Calculated properties

Y8GaAl2 [P-1] by HSE06 hybrid DFT -> average DOS within approximately ±0.4 eV of the Fermi level 0.772 states/eV per atom
Ti3CoRu2Si3 [Amm2] by SG4 (remark: doubtful: the average over energy may be far from the value at the Fermi level itself, and can even change the other way) -> average DOS within approximately ±0.4 eV of the Fermi level 0.670 states/eV per atom
Zr6MoAg [C2/m], Mo-site W, 1 in 4 by MS1 -> average DOS within approximately ±0.4 eV of the Fermi level 1.054 states/eV per atom
MgNi4Al8 [C2/m], neutral Ni-on-Al antisite (14-fold site), 26-atom cell by HSE06 hybrid DFT -> average DOS within approximately ±0.4 eV of the Fermi level 0.291 states/eV per atom
V10Co [C2/m] by GGA-PBEsol -> average DOS within approximately ±0.4 eV of the Fermi level 1.255 states/eV per atom, polycrystalline shear modulus in the Voigt-Reuss-Hill approximation 48.44 GPa, Young's modulus (Voigt–Reuss–Hill average) 134.8 GPa, polycrystalline Poisson's ratio ν (Hill average) 0.391, isotropic aggregate VP 6.296 km s⁻¹, aggregate shear-wave velocity VS 2.664 km s⁻¹
α-Sn [Fd-3m] by TM -> average DOS within approximately ±0.4 eV of the Fermi level 0.071 states/eV per atom
MgLaYAg [P4mm], Pb substituting for Mg, 1 in 8 by BEEF-vdW -> average DOS within approximately ±0.4 eV of the Fermi level 1.056 states/eV per atom
LaRh4Ge2 [P4_2/mnm] by HSE06 hybrid DFT -> average DOS within approximately ±0.4 eV of the Fermi level 0.477 states/eV per atom